First-principles data

crystal	case	theory	remark	¹⁷O quadrupolar coupling constant C_Q [MHz]
amorphous InGaZnO4	O atom (bonded to 3 In and 1 Ga; 3.47 Å from the defect) at interstitial H (charge +1; as a hydroxyl; nearest metals In at 2.5 Å, In at 2.7 Å, Ga at 2.7 Å, Ga at 2.9 Å and In at 3.1 Å)	LAK on r²SCAN geometries	such values missed their lab check; a learned potential made the glass	-2.39